Simulation summary

- potassium hexachloropalladate(111) surface (No. 225), slab thickness = 5.7 Å: HSE06@PBE calculated E_gap 2.71 eV